crystal, space group, system, functional, net magnetization [μB/atom]
NaRhF6, Fm-3m, -, r²SCAN+rVV10, 0.25
Ti-Pd compound TiPd2, -, "(001) surface slab, about 9 Å thick, with Co for the outermost Pd", GGA-PBEsol, 0.15